Calculated properties

When Al on In's site in wurtzite InN (space group P63mc) (neutral) is calculated with DFT-PBEsol (remark: the host's gap nearly or wholly closes in this functional), the spring constant for stretching between aluminum and the closest nitrogen atom is 6.6 eV/Å² and the k_stretch(Al–N) for the 2nd–4th closest N atoms to Al is 6.0 eV/Å².